Simulation summary

We ran r2SCAN on CoNi4PdSi12 [Cmmm] (remark: doubtful) and found that its enthalpy of mixing ΔH_mix from the I4/mmm end members CoNi2Si6 and PdNi2Si6 is 8.308 meV per atom.